transition state of the gas-phase ligand exchange MoCp2Cl2 + AlCl3 → MoCpCl3 + AlCpCl2, singlet pathway, elementary step 1 of 2 by ωB97X-D3(BJ) (remark: spin-contaminated) → d(Mo–C) for the bond broken by the reaction 2.21 angstrom, molybdenum-carbon bond order from Mayer analysis for the bond that the reaction breaks 1.83, d(Al–Cl) for the bond broken by the reaction 2.13 angstrom, aluminum-chlorine bond order from Mayer analysis for the bond that the reaction breaks 0.98, Mo-Cl bond distance (bond that forms during the reaction) 3.31 angstrom, MBO of the Mo–Cl bond that forms in the reaction 0.19